* Ti$_5$V$_7$ (space group P-3m1), Ta replacing Ti (next to 6 V), 1 out of 15: HSE06 hybrid DFT electronic density of states near the Fermi level (within about 0.4 eV) 1.401 states/eV per atom
* La4Ni3Pb4 (space group R3), K substituting for La (7-fold site), 1 in 12: vdW-DF-cx electronic density of states near the Fermi level (within about 0.4 eV) 0.734 states/eV per atom
* Hf$_2$Pt$_9$Bi (space group P4/mmm), neutral antisite Hf on the Pt sublattice (site 3 of 4), 24 atoms/cell: optB86b-vdW electronic density of states near the Fermi level (within about 0.4 eV) 0.496 states/eV per atom
* Ag$_2$Au$_6$Al (space group Immm): HSE06 hybrid DFT electronic density of states near the Fermi level (within about 0.4 eV) 0.260 states/eV per atom
* B11 TiAu, Re replacing Ti, 1 out of 16: SOGGA electronic density of states near the Fermi level (within about 0.4 eV) 0.614 states/eV per atom
* YRh3Sn2 (space group P6mm), Zn substituting for Sn, 1 in 12: HSE06 hybrid DFT electronic density of states near the Fermi level (within about 0.4 eV) 0.268 states/eV per atom
* TiCoAl$_4$ (space group Amm2), neutral Ti vacancy, 36 atoms/cell: DFT (PBEsol) electronic density of states near the Fermi level (within about 0.4 eV) 0.535 states/eV per atom
* MoMnIr2 (space group P4/mmm), neutral O interstitial, 32-atom cell: r2SCAN meta-GGA (remark: doubtful) electronic density of states near the Fermi level (within about 0.4 eV) 0.641 states/eV per atom, spin polarization ratio near the Fermi energy -0.27 %, net magnetic moment of the simulation cell (spin only) 11.51 μB, largest local magnetic moment (spin contribution) 2.904 μB
* NbMoS$_2$Se$_2$ (space group C2/m): HSE06+D3(BJ) electronic density of states near the Fermi level (within about 0.4 eV) 0.359 states/eV per atom
* BaCo$_2$Ga$_9$ (space group P6/mmm): vdW-DF-cx electronic density of states near the Fermi level (within about 0.4 eV) 0.230 states/eV per atom
* Ge$_8$SiC (space group Imm2), Al replacing Si, 1 out of 5: HSE06 hybrid DFT electronic density of states near the Fermi level (within about 0.4 eV) 0.081 states/eV per atom
* Ga$_2$NAs (space group Pmc2$_1$), neutral Ga vacancy (site 1 of 2), 32 atoms/cell: HSE06 hybrid DFT electronic density of states near the Fermi level (within about 0.4 eV) 0.092 states/eV per atom